compound	symmetry	system	measured	functional	remark	result
HfTa4VC4	P2/m, #10	Va_Ta^{0} defect (site 1 of 2), 30-atom supercell, referenced to the pure elements	-	DFT (LDA)	doubtful: it includes the strain energy of another functional's geometry	E_form 6.0 eV
GaN	-	-	refractive index = 2.32 (at 1550 nm)	DFT (r2SCAN)	-	threshold energy for strong absorption (10 per micrometer) 3.877 eV; reflectivity at 589 nm 17.40 %; n(589 nm) 2.431; extinction coefficient at 589 nm 0.001; n(193 nm) 2.759
GeCr2VS6	R3, #146	-	-	DFT (r2SCAN)	-	net magnetic moment μ 0.7 μ_B/atom
CrIr2Rh	I4/mmm, #139	Rh_Cr^{0} defect, 32-atom supercell, referenced to the pure elements	-	DFT (PBEsol)	-	E_form 0.3 eV